HfZrS₂Se₂, 2D slab, biaxially strained in plane by +1% / PBE / ionization potential (IP) 5.92 eV
CdI2-type nickel ditelluride, uniaxial strain ∥ [0001]: -3%, transverse dimensions constant / PBE+D3(BJ) (remark: without LO-TO splitting) / ω_max(Γ) 229 cm-1